Calculated properties

InGaZnO4 quenched into the amorphous state at 270 K ps⁻¹, In atom (with a share of the trapped electrons; neighbours O at 2.12, 2.17, 2.24 and 2.29 Å; nearest metal Zn at 2.60 Å; 1.85 Å from the defect) at an O vacancy (charge 0; the missing O was bonded to 2 In, 1 Ga and 1 Zn; nearest metals Zn at 1.8 Å, In at 1.9 Å, In at 2.7 Å, Ga at 3.3 Å and Ga at 3.5 Å) | r2SCAN ΔSCF (remark: not checked against measurements; a learned potential made the glass; includes a lasting rearrangement of the glass) | In 3d XPS binding energy shift vs. the mean over In atoms in the defect-free film: -0.72 eV